DFT results

- BaTaSe₃ (P2₁/c): r2SCAN+rVV10 minimum Ta–Se interatomic distance 2.49 Å, minimum Ba–Se interatomic distance 3.17 Å